Simulation summary

SrHf(BO3)2 (R-3), at 300 K / r2SCAN / lattice thermal conductivity along the a axis within a single 100 nm grain 4.2 W/(m·K) / intragrain lattice thermal conductivity along b for a grain size of 100 nm 4.2 W/(m·K) / κL along c in a single 100 nm grain 2.5 W/(m·K)
wurtzite ZnSe (P63mc) / r2SCAN / stiffness matrix element C11 107 GPa / stiffness matrix element C12 49.1 GPa / stiffness matrix element C13 36.8 GPa / stiffness matrix element C33 127 GPa / stiffness matrix element C44 24.6 GPa
RuSn2 (#140) / r2SCAN / slope of ω(P) for the highest-energy phonon 4.3 cm-1/GPa / mode Grüneisen parameter γ(ω_max) 2.49 / lowest mode gamma of vibrations at 50 cm-1 or higher 1.4 / incompressibility 133 GPa
Na2ZnSn2S6 (#43), for T = 300 K / r2SCAN+rVV10 / median MFP of heat-carrying phonons 12 nm / median group speed of heat-conducting phonon modes 1.9 km/s / median heat-carrier lifetime 6.7 ps
MgHg3Te4 (#121), hole-type charge carriers / HSE06 + SOC / thermopower at 300 K for a doping level of 1e+18 cm⁻³ 456 μV/K / thermopower at 300 K for a doping level of 1e+19 cm⁻³ 263 μV/K / thermopower at 300 K for a doping level of 1e+20 cm⁻³ 100 μV/K / thermopower at 300 K for a doping level of 1e+21 cm⁻³ 30 μV/K
CdH10C8O12 (#2), hole-type charge carriers / r2SCAN + SOC / thermopower at 300 K for a doping level of 1e+18 cm⁻³ 693 μV/K / thermopower at 300 K for a doping level of 1e+19 cm⁻³ 495 μV/K / thermopower at 300 K for a doping level of 1e+20 cm⁻³ 297 μV/K / thermopower at 300 K for a doping level of 1e+21 cm⁻³ 104 μV/K
SrAg2SnS4 (#23) / r2SCAN + SOC (remark: The undoped crystal's own electrons and holes change the coefficient by 10 μV/K or more up to 10¹⁸ per cm³ at 600 K and up to 10¹⁹ at 900 K, and the second set's often at heavier doping and lower temperature too. Those values hang on the gap, and on giving electrons and holes the same relaxation time. r2SCAN usually makes a gap too narrow. HSE06 gives these bands a gap of 1.11 eV) / relaxation-time-normalized electrical conductivity of the undoped crystal parallel to the a axis at 300 K 2.2e-05 ×10¹⁸ per Ω m s / relaxation-time-normalized electrical conductivity of the undoped crystal parallel to the a axis at 600 K 0.015 ×10¹⁸ per Ω m s / relaxation-time-normalized electrical conductivity of the undoped crystal parallel to the a axis at 900 K 0.17 ×10¹⁸ per Ω m s / intrinsic σ/τ along b at 300 K 1.8e-05 ×10¹⁸ per Ω m s / intrinsic σ/τ along b at 600 K 0.012 ×10¹⁸ per Ω m s / intrinsic σ/τ along b at 900 K 0.13 ×10¹⁸ per Ω m s
RbFe2S3 (#63), for T = 600 K / r2SCAN / lattice thermal conductivity along the a axis within a single 100 nm grain 0.30 W/(m·K) / intragrain lattice thermal conductivity along b for a grain size of 100 nm 0.21 W/(m·K) / κL along c in a single 100 nm grain 1.6 W/(m·K)
Tb3WB7 (#63), electron carriers / r2SCAN + SOC (remark: The undoped crystal's own electrons and holes change the coefficient by 10 μV/K or more up to 10²¹ per cm³ at 300 K, up to 10²¹ at 600 K and up to 10²¹ at 900 K, and the second set's often at heavier doping and lower temperature too. Those values hang on the overlap, and on giving electrons and holes the same relaxation time. r2SCAN can close a real gap. In the DFT code and without spin-orbit coupling, HSE06 gives these bands no gap) / thermopower at 900 K for a doping level of 1e+18 cm⁻³ 0 μV/K / thermopower at 900 K for a doping level of 1e+19 cm⁻³ -1 μV/K / thermopower at 900 K for a doping level of 1e+20 cm⁻³ -4 μV/K / thermopower at 900 K for a doping level of 1e+21 cm⁻³ -29 μV/K
A15 V3Si (Pm-3n) / r2SCAN / square root of the per-axis mean-square displacement (MSD) of V at 298 K 0.071 Å / square root of the per-axis mean-square displacement (MSD) of Si at 298 K 0.070 Å
NdIrSi3 (#107), electron carriers / HSE06 / thermopower at 300 K for a doping level of 1e+18 cm⁻³ 4 μV/K / thermopower at 300 K for a doping level of 1e+19 cm⁻³ 4 μV/K / thermopower at 300 K for a doping level of 1e+20 cm⁻³ 4 μV/K / thermopower at 300 K for a doping level of 1e+21 cm⁻³ 4 μV/K
MnSc2TeO8 (Cmmm), at 600 K / r2SCAN+U / frequency at 50% cumulative lattice thermal conductivity for 100 nm grains 121 cm-1 / frequency at 90% cumulative lattice thermal conductivity for 100 nm grains 366 cm-1
KAuO2 (potassium aurate(III)) (#47) / r2SCAN / maximum phonon wavenumber 676 cm-1 / highest zone-centre LO frequency 676 cm-1 / mean phonon frequency 287 cm-1 / Debye temperature θD from the average phonon frequency 551 K / widest gap in the phonon density of states 155 cm-1 / zero-point vibrational energy (ZPVE) 53.4 meV per atom
LiCdPO4 (#33) / r2SCAN / √⟨u_a²⟩ of Li at 298 K 0.147 Å / b-axis RMS displacement of Li at 298 K 0.157 Å / √⟨u_c²⟩ of Li at 298 K 0.143 Å / √⟨u_a²⟩ of Cd at 298 K 0.086 Å / b-axis RMS displacement of Cd at 298 K 0.093 Å / √⟨u_c²⟩ of Cd at 298 K 0.082 Å
matlockite-type strontium bromide fluoride (#129), electron carriers / r2SCAN + SOC / thermopower at 300 K for a doping level of 1e+18 cm⁻³ -418 μV/K / thermopower at 300 K for a doping level of 1e+19 cm⁻³ -226 μV/K / thermopower at 300 K for a doping level of 1e+20 cm⁻³ -81 μV/K
Mn2SnS4 (#65) / r2SCAN and PBEsol+U / frequency of the highest polar LO mode 329 cm-1